hexagonal CoCuIn in P6₃/mmc, No. 194 was studied in PBE, where its N(E) within ~0.2 eV of EF equals 0.655 states/eV per atom, its spin polarization near the Fermi level equals -39.04 % and its largest on-site spin moment equals 1.271 μB.
Pb3HgS2Se2 in Cm was studied in LDA, where its calculated smallest valence-to-conduction band gap at the same k-point equals 1.099 eV.
A-type O₃Y₂ in P3̄m1, No. 164 (+2% equibiaxial strain in (112̄0)) was studied in PBEsol, where its length of lattice vector a equals 3.675 angstrom, its unit-cell edge length c equals 5.899 angstrom, its ρ_calc equals 5.542 g/cc, its ⟨dNN⟩ equals 2.260 angstrom, its shortest center-to-vertex distance in the Y coordination polyhedron equals 2.190 angstrom and its distance from Y to its farthest first-shell neighbor equals 2.625 angstrom. In the lab, unstrained O3Y2 (cubic, Ia-3) shows a density of 5.03 g/cm³ (X-ray density).
SnGeSi4N8 in Pm was studied in mBJ, where its calculated Eg equals 3.78 eV.
Within HSE06@PBE, ZrRuN2 in R-3m (+2.4% shear strain between [0001] and [1-100]) is found to have a calculated Eg of 1.64 eV.
orthorhombic La₂NbO₇Y in Ama2, No. 40 was studied in r2SCAN, where its calculated Eg equals 3.38 eV.
cubic Mg₃O₄Zn in Pm3̄m, No. 221 (uniaxial [110] strain of +0.5%) was studied in HSE06@PBE, where its calculated smallest valence-to-conduction band gap at the same k-point equals 4.816 eV.
Within r2SCAN, monoclinic N₂TiZr in C2/m, No. 12 (uniaxial [001] strain of -1.5%) is found to have a N(E) within ~0.4 eV of EF of 0.381 states/eV per atom, a strain energy Es of 3.059 meV per atom and a σ (uniaxial, tension positive) of -5.964 GPa.